Simulation summary

Crystal  Symmetry  System  Method  Substitution energy [eV]
4H-ZnS  P63mc  Sn substituting for S (site 1 of 2), 1 in 16  DFT-PBEsol  4.2